Calculated properties

According to DFT-PBEsol, Ba$_{2}$BiNbO$_{6}$ (Pmm2) (remark: doubtful) has an average electron effective mass of 1.55 m0.

At the DFT-PBEsol level, Ga$_{2}$Te$_{5}$ (I4/m) shows an average electron effective mass of 0.15 m0.